| compound | symmetry | case | functional | remark | result | observed |
|---|---|---|---|---|---|---|
| PbSnI6 | P-3m1 | interstitial H | the study of a defect (r²SCAN+rVV10, against HSE06's band edges) | - | formation energy of H_i⁺ at the VBM 0.55 eV | - |
| Nb2PdS4 | R-3m, #166 | - | r²SCAN+rVV10 | - | D_calc 5.39 g/cm3; energy above the convex hull of competing phases 63 meV/atom; cohesive energy 5.38 eV per atom; density of states at the Fermi level 0.69 per eV per atom | - |
| CsLa2Te3 | P-3m1, #164 | - | r2SCAN meta-GGA | - | volume per atom 40.3 A^3/atom | - |
| La2Po2O7 | Fd-3m | - | r2SCAN meta-GGA | - | calculated minimum direct band gap 2.32 eV | - |
| SrTa2O6 | I4/mmm, #139 | ion: Cu, by: interstitial, directions: 1 | HSE06 (on a learned potential's structures, which DFT didn't relax again where its forces were small, with any size correction from that potential's own relaxations, and in HSE06's lattice) | here with no correction for the supercell's size | HSE06 migration barrier of interstitial Cu along the lowest-energy path 4.23 eV | - |
| CaNdGa3O7 | P21 | - | HSE06 hybrid DFT | 4f levels left out | calculated band gap 4.94 eV | - |
| Rb4Sr4BiV3O16 | P-1 | - | r2SCAN meta-GGA | - | formation energy per atom -2.57 eV per atom | - |
| Cs2PtTe2S | P-1 | - | r²SCAN+rVV10 | - | net magnetization 0.00 Bohr magnetons per atom | - |
| Ga12SbAs2P9 | P31m, #157 | - | r²SCAN+rVV10 | - | volume per atom 21.1 A^3/atom | - |
| Ca16La7BeSb8O48 | P1, #1 | - | r²SCANh | - | calculated minimum direct band gap 1.92 eV; D_calc 5.11 g/cm3; energy above the convex hull of competing phases 85 meV/atom | - |
| RbGa3O5(011) surface | Pna21, #33 | - | r2SCAN meta-GGA | - | specific surface energy 0.85 J/m² | - |
| Al3Mo7N12 | P312 | - | r2SCAN meta-GGA | - | shear modulus μ 177 GPa; modulus of elasticity 439 GPa | - |
| Mn3Os2Ir4(105) surface | I4/mmm, #139 | - | r2SCAN meta-GGA | - | specific surface energy 2.75 J/m² | - |
| LiTa6Nb12C15S6 | P31m | - | r2SCAN meta-GGA | - | formation energy per atom -0.84 eV per atom | - |
| Ca2C3 | I-43d, #220 | - | r2SCAN meta-GGA | - | shear modulus μ 40 GPa; modulus of elasticity 101 GPa | - |
| Sc5Ir4Ga | P4/m | - | r2SCAN meta-GGA | - | formation energy per atom -1.03 eV per atom | - |
| ZnSbTe | Pnma | (001) surface | r2SCAN meta-GGA | - | vacuum work function 5.21 eV | - |
| La3Mg3Ni2Cu | P-62m | (21-30) surface, no spin | r2SCAN meta-GGA | - | specific surface energy 0.93 J/m² | - |
| Ca2P2O7 | C2/c, #15 | - | HSE06 hybrid DFT | - | calculated band gap 7.31 eV | Ca2P2O7 (phase not stated): optical gap = 8.3 eV |
| ScIrO4 | P21/c, #14 | - | r²SCAN+rVV10 | - | volume per atom 11.1 A^3/atom | - |
| BaSrZrTiN4 | P4mm, #99 | - | the study of doping limits (r²SCAN, against HSE06's band edges) | - | p-type Fermi-level pinning energy above the valence-band maximum 0.38 eV; CBM energy minus n-type Fermi-level pinning energy -0.89 eV | - |
| Ti16Os16Ir16Ga15Ge | I-42m | - | r2SCAN meta-GGA | - | formation energy per atom -0.71 eV per atom | - |
| Cu2MoO4 | P4/nbm, #125 | - | r²SCAN+U | - | net magnetization 0.00 Bohr magnetons per atom | - |
| Hf3GeSi5 | F222, #22 | - | r2SCAN meta-GGA | - | net magnetization 0.00 Bohr magnetons per atom | - |